With r2SCAN ΔSCF, we obtain for a Ga atom (neighbours O at 1.83, 1.83 and 1.88 Å; H at 1.55 Å; nearest metal Zn at 2.90 Å; 1.55 Å from the defect) at an O vacancy holding one H (charge -1; as H on metal; the missing O was bonded to 1 In, 1 Ga and 2 Zn; nearest metals Ga at 2.0 Å, In at 2.1 Å, Zn at 2.3 Å, Zn at 2.4 Å and In at 3.6 Å) in glassy InGaZnO4 (remark: not checked against measurements; a learned potential made the glass; it may ionize in a larger cell; metals trap two of the electrons, and in HSE06 such forms are almost never as stable as charge +1; without the cell's charged background, about 0.2 eV higher per unit of positive charge) a core-level Ga 2p binding-energy shift (relative to its element's mean in the defect-free film) of -0.13 eV.